DFT results

tetragonal CoCu5 (space group P4/mmm), uniaxial strain ∥ [001]: +2.25% by r²SCAN => cell parameter a 2.470 Å, unit cell dimension c 11.26 Å, density ρ 9.108 g cm⁻³, nearest-neighbor distance averaged over all atoms 2.470 Å, shortest Co nearest-neighbour distance 2.470 Å, longest Co–neighbour distance in the first coordination sphere 2.570 Å
tetragonal TiNbPd2 (space group P4/mmm) by HSE06 => lowest optical phonon frequency at Γ (imaginary shown as negative) 97.78 cm⁻¹
hexagonal CaAg2Ga3 (space group P6/mmm), keeping the CaCu2Ga3 lattice by WC => calculated energy gap 0.00 eV
orthorhombic F (space group Fmmm), under 2 GPa pressure by GLLB-SC => calculated energy gap 5.35 eV
tetragonal Cr2Pd (space group P4/nmm), under 2 GPa pressure by HSE12s => volume per atom 12.4 Å^3/atom
rhombohedral CaReF6 (space group R-3), (11-20) in-plane biaxial strain of +1% by PBEsol => cell parameter a 5.921 Å, unit cell dimension c 14.66 Å, density ρ 3.830 g cm⁻³, nearest-neighbor distance averaged over all atoms 1.990 Å, shortest Re nearest-neighbour distance 1.953 Å, longest Re–neighbour distance in the first coordination sphere 1.956 Å
orthorhombic LaYRhNi (space group Amm2) by PBEsol => volume per atom 21.0 Å^3/atom
tetragonal Ag2CuAl (space group P4mm) by PET-MAD-S 1.6 (machine-learned potential) (remark: doubtful: it relaxed to a cell whose proportions differ from the given one's by over 8%) => stiffness matrix element C44 61.65 GPa, polycrystalline Poisson's ratio ν (Hill average) 0.349, polycrystalline longitudinal elastic wave velocity v_l 4.096 km/s, polycrystalline transverse sound velocity 1.973 km/s, Debye temperature from elastic constants 267.0 K